Al$_{4}$ScYN$_{6}$ (space group Pm)
functional: mBJ
hole conductivity effective mass (directional harmonic mean): 0.560 m₀